Calculated properties

Calculations on YAuSnSe3 (Pnma) with r²SCAN+rVV10 yield an electric field gradient (EFG) Vzz at gold nuclei of -41.9 ×10²¹ V/m², an EFG asymmetry parameter η at the Au site of 0.05, a magnitude of the Au quadrupole coupling constant of 555 MHz and a frequency of the uppermost Au NQR line of 278 MHz.
With r2SCAN, we obtain for Sr2Pd2Pt (Immm) an electric field gradient (EFG) Vzz at platinum nuclei of 19.2 ×10²¹ V/m² and an EFG asymmetry parameter η at the Pt site of 0.71.
With r²SCAN+rVV10, we obtain for CsRbAu2Se2 (Amm2) an electric field gradient (EFG) Vzz at gold nuclei of -49.2 ×10²¹ V/m², an EFG asymmetry parameter η at the Au site of 0.12, a magnitude of the Au quadrupole coupling constant of 651 MHz and a frequency of the uppermost Au NQR line of 326 MHz.
With r2SCAN, we obtain for Ca3Pd8Pt (R-3m) an electric field gradient (EFG) Vzz at platinum nuclei of -20.2 ×10²¹ V/m² and an EFG asymmetry parameter η at the Pt site of 0.00.
Calculations on Zr3Pt2AuZn3 (P-62m) with r2SCAN yield an electric field gradient (EFG) Vzz at platinum nuclei of 38.0 ×10²¹ V/m² and an EFG asymmetry parameter η at the Pt site of 0.00.
With r2SCAN, we obtain for Pt2FeAl (Pmmn) an electric field gradient (EFG) Vzz at platinum nuclei of -10.5 ×10²¹ V/m², an EFG asymmetry parameter η at the Pt site of 0.18 and an EFG asymmetry parameter η at the Fe site of 0.27.
With r2SCAN, we obtain for La2Ni4AuGe3 (P-4m2) an electric field gradient (EFG) Vzz at gold nuclei of 15.4 ×10²¹ V/m² and an EFG asymmetry parameter η at the Au site of 0.00.
With r2SCAN, we obtain for LaIrCuAl5 (Imm2) an electric field gradient (EFG) Vzz at iridium nuclei of -2.25 ×10²¹ V/m² and an EFG asymmetry parameter η at the Ir site of 0.43.
Calculations on HfZr2Au (P4/mmm) with r2SCAN yield an electric field gradient (EFG) Vzz at hafnium nuclei of -1.12 ×10²¹ V/m², a magnitude of the Hf quadrupole coupling constant of 91.2 MHz and a frequency of the uppermost Hf NQR line of 19.5 MHz.
With r2SCAN, we obtain for MgAuZn (P63/mmc) an electric field gradient (EFG) Vzz at gold nuclei of 20.0 ×10²¹ V/m² and an EFG asymmetry parameter η at the Au site of 0.00.
With r2SCAN, we obtain for Ra3HgGe2O8 (P-3m1) an electric field gradient (EFG) Vzz at mercury nuclei of -7.83 ×10²¹ V/m², an EFG asymmetry parameter η at the Hg site of 0.00, a magnitude of the Hg quadrupole coupling constant of 73.2 MHz and a frequency of the uppermost Hg NQR line of 36.6 MHz.
With r2SCAN, we obtain for CaPt2AlSi (I-4m2) an electric field gradient (EFG) Vzz at platinum nuclei of 11.3 ×10²¹ V/m² and an EFG asymmetry parameter η at the Pt site of 0.91.